| crystal | theory | remark | step-foot adsorption energy, E_ads = E(slab+atom) − E(slab) − E(atom) [eV] |
|---|---|---|---|
| Co adatom at a close-packed Au(100) step | DFT (PBEsol) | the same calculation in r2SCAN+rVV10 missed its lab check on metal adatoms | -4.166 |
| a single Cr adatom at a close-packed step of Pt(100) | r2SCAN+rVV10 | this method missed its lab check on metal adatoms; the program warned about an electronic state | -4.579 |
| Ni adatom at a close-packed Al(100) step | r2SCAN+rVV10 | this method missed its lab check on metal adatoms; the adatom is metastable, as it's lower once it enters or rearranges the surface | -5.102 |
| W adatom at a close-packed Pd(100) step | DFT (PBEsol) | the same calculation in r2SCAN+rVV10 missed its lab check on metal adatoms; the adatom is metastable, as it's lower once it enters or rearranges the surface | -8.111 |